Computed values

* CaC2S2O6F6 (R-3): r2SCAN+rVV10 (remark: without LO-TO splitting) highest optical phonon frequency at Γ 1239 1/cm